Computed values

crystal	space group	case	method	theoretical energy gap [eV]
Ni5O6	C2/m, #12	-	r2SCAN+U	0.32
Cs2SiS3	C2/m, #12	-	HSE06	4.06
ordered In0.875Al0.125Sb	F-43m, #216	-	r2SCAN+rVV10	0.34
Tl4Nb4O13	F-43m, #216	-	r2SCAN	0.00
Al2GeTe	I-42d, #122	-	HSE06	1.63
Y3O4Cl	Cmcm, #63	-	an optimally tuned hybrid with spin-orbit coupling	6.68
Ag16Sn7RuTe8S16	P1	-	HSE06	1.14
Mg3MoN4	Pmn21, #31	-	an optimally tuned hybrid with spin-orbit coupling	4.56
S2O5F2	P-421c	-	DD-RSH-CAM	12.04
ZrP2 (zirconium diphosphide)	Pnma, #62	non-spin-polarized	r2SCAN	0.00
Ta2MoOs	Fm-3m	-	r2SCAN	0.00
alacranite (As8S9)	P2/c	-	G0W0 with spin-orbit coupling	2.84